tetragonal Nb₂MoGa₂ (P4/mbm) was studied in GGA-PBEsol, where its lowest Γ-point phonon frequency excluding acoustic modes (imaginary reported as negative) equals 69.75 cm^-1.
Within HSE, N(O) in cubic CaLa₂O₄ (Fd-3m) (1 in 32) (remark: doubtful) is found to have a calculated largest spacing between adjacent energy levels near the Fermi level of 2.265 eV.